compound & symmetry & case & theory & calculated smallest direct gap [eV] \\
\hline
rhombohedral BiAlO$_3$ & - & +2.4% biaxial strain in the (11-20) plane, other dimensions held & optB88-vdW & 2.873 \\
ZrTiHf2O8 & Immm & - & GLLB-SC & 4.918 \\
cubic LaAlBr$_6$ & Fm$\bar{3}$m & - & GW (G₀W₀@HSE06) & 5.267 \\
MgSbO2F & P21/m & - & HSE & 4.769 \\
monoclinic CaO$_2$ & C2/c & - & AM05 & 3.025 \\
orthorhombic InAl$_3$P$_4$ & Amm2 & at 6 GPa & vdW-DF3-opt2 & 1.340 \\
rhombohedral Te$_2$Se & R3m & -1.2% biaxial strain in the (0001) plane & DFT-LDA & 0.723 \\
rhombohedral BaPdH$_2$ & R$\bar{3}$m & - & M06-2X & 3.441 \\
hexagonal CsZnAs & P6$_3$/mmc & - & HSE & 1.131 \\
hexagonal K$_3$Bi & P6$_3$/mmc & on the lattice of K3Sb & GW (G₀W₀@PBE) & 0.482 \\
rhombohedral Bi$_3$AlSe$_6$ & R3m & - & HSE06+D3(BJ) & 1.086 \\
monoclinic NaLa$_2$TlTe$_4$ & P2/m & - & r²SCAN & 1.737 \\